compound & space group & system & theory & surface energy [J/m²] \\
\hline
FeCo (010) surface & #65 & 15.9 Å film & EAM (force field) & 1.8 \\
TiNbO4 & I-4m2 & (100) surface, 7.8 Å film & DFT-PBEsol & 0.7 \\
ZnCdSSe (010) surface & #26 & 21.1 Å film & Stillinger-Weber (force field) & 0.8 \\
rutile-type VF$_2$ (001) surface & - & 4.9 Å film & SevenNet-l3i5 (machine-learned potential) & 1.0 \\